Computed values

Calculations on Zr3Zn2Ga (Cmmm) with r2SCAN yield an avg. Bader vol. (Zr) of 16.7 Å³, an avg. Bader vol. (Zn) of 19.3 Å³ and an avg. Bader vol. (Ga) of 21.9 Å³.
Calculations on C30H32Cl2Cu2N6O2S2 (C2/m, #12) with r2SCAN+rVV10 yield an elastic modulus c11 of 16.6 GPa, an elastic modulus c12 of 11.9 GPa, an elastic modulus c13 of 15.4 GPa, an elastic modulus c22 of 49.8 GPa, an elastic modulus c23 of 24.9 GPa and an elastic modulus c33 of 33.0 GPa.